Formula  System  Functional  Remark  Result
the reaction cyclo[CH(O)CHCHCH2CHCH]* → cyclo[CH(O)CHCHCHCHCH]* + H* on Ir(100)  -  harmonic transition-state theory on r²SCAN+rVV10//rev-vdW-DF2  the same calculation in rev-vdW-DF2 missed its lab check on barriers  log10 of the forward rate constant in s⁻¹ at 200 °C 8.2; log10 of the forward rate constant in s⁻¹ at 300 °C 9.1; log10 of the forward rate constant in s⁻¹ at 400 °C 9.8; log10 of the backward rate constant in site⁻¹ s⁻¹ at 300 °C and unit coverages 3.3
surface reaction HCHO* → CH₂* + O* over Rh(111) at a Me-amd coverage of 2.5 per nm²  1.57 nm² cell, Me-amd: N,N'-dimethylacetamidinate  harmonic transition-state theory on RPBE//rev-vdW-DF2  -  log10 of the forward rate constant in s⁻¹ at 200 °C 1.0; log10 of the forward rate constant in s⁻¹ at 300 °C 3.2; log10 of the forward rate constant in s⁻¹ at 400 °C 4.7; log10 of the backward rate constant in site⁻¹ s⁻¹ at 300 °C and unit coverages 1.8
the reaction SiH4* → SiH3* + H* on Mo(321) precovered with 1.8 acac per nm²  1.67 nm² cell, acac: acetylacetonate  harmonic transition-state theory on optB88-vdW//rev-vdW-DF2  the same calculation in rev-vdW-DF2 missed its lab check on clean surfaces' barriers; an adsorbed state may be short-lived; it may split as it lands; the layer has a lower arrangement that the search missed  log10 of the forward rate constant in s⁻¹ at 200 °C 12.8; log10 of the forward rate constant in s⁻¹ at 300 °C 12.8; log10 of the forward rate constant in s⁻¹ at 400 °C 12.8
the reaction Ru(CH2CHCHCH2)(PhEt)* → Ru(PhEt)* + CH2CHCHCH2* on Ru(0001) precovered with 7.5 CO per nm²  1.59 nm² cell, PhEt: ethylbenzene  harmonic transition-state theory on optB88-vdW//rev-vdW-DF2  the same calculation in rev-vdW-DF2 missed its lab check on clean surfaces' barriers; an adsorbate's ring lies on the surface, and has nearly left its metal; an adsorbed state may be short-lived; a lower path may have been missed; only an estimate, as no saddle converged; may be too fast, as any rise to the separated fragments isn't counted  log10 of the forward rate constant in s⁻¹ at 200 °C 1.5; log10 of the forward rate constant in s⁻¹ at 300 °C 4.3; log10 of the forward rate constant in s⁻¹ at 400 °C 6.3